{"compound": "diamond-cubic germanium", "system": "aluminum–hydrogen defect pair (Al(Ge)–H(i)), experimental lattice constants, q = 0", "method": "r²SCAN", "remark": "such values missed their lab check; one k-point can split like atoms by about 0.3 eV", "Ge 2p XPS binding energy shift from the pristine host (initial-state approximation, one atom 2.4 Å away from the defect center) [eV]": 0.25, "Ge 2p XPS binding energy shift from the pristine host (initial-state approximation, one atom 2.6 Å away from the defect center) [eV]": -0.45, "Ge 2p core-electron binding energy shift ΔCEBE referenced to defect-free bulk (initial-state model, mean of 2 atoms at a distance of 2.8 Å from the defect centre) [eV]": -0.46, "Ge 2p core-electron binding energy shift ΔCEBE referenced to defect-free bulk (initial-state model, mean of 2 atoms at a distance of 3.7 Å from the defect centre) [eV]": 0.06, "Ge 2p XPS binding energy shift from the pristine host (initial-state approximation, one atom 3.8 Å away from the defect center) [eV]": 0.12, "Ge 2p core-electron binding energy shift ΔCEBE referenced to defect-free bulk (initial-state model, mean of 2 atoms at a distance of 3.9 Å from the defect centre) [eV]": -0.02}
{"compound": "zinc-blende Si0.5Ge0.5", "system": "germanium interstitial (Ge(i)), chemically ordered alloy, defect charge 0", "method": "r²SCAN", "remark": "such values missed their lab check; metastable, as the same atoms form a lower defect; one k-point can split like atoms by about 0.3 eV", "Ge 2p XPS binding energy shift from the pristine host (initial-state approximation, one atom 1.3 Å away from the defect center) [eV]": 0.11, "Ge 2p core-electron binding energy shift ΔCEBE referenced to defect-free bulk (initial-state model, mean of 2 atoms at a distance of 2.4 Å from the defect centre) [eV]": 0.34, "Ge 2p core-electron binding energy shift ΔCEBE referenced to defect-free bulk (initial-state model, mean of 2 atoms at a distance of 2.9 Å from the defect centre) [eV]": -0.15, "Ge 2p core-electron binding energy shift ΔCEBE referenced to defect-free bulk (initial-state model, mean of 4 atoms at a distance of 4.5 Å from the defect centre) [eV]": 0.03, "Ge 2p core-electron binding energy shift ΔCEBE referenced to defect-free bulk (initial-state model, mean of 2 atoms at a distance of 6.3 Å from the defect centre) [eV]": -0.17}